Computed values

MACE-MPA-0 (machine-learned potential) run on Sc2NiAs (space group Amm2) (remark: without LO-TO splitting) finished: highest Γ-point phonon frequency = 214 cm⁻¹
PET-OMat-S (machine-learned potential) run on CaFeNiAs2 (space group I-4m2) (remark: not the ground state; without LO-TO splitting) finished: highest Γ-point phonon frequency = 266 cm⁻¹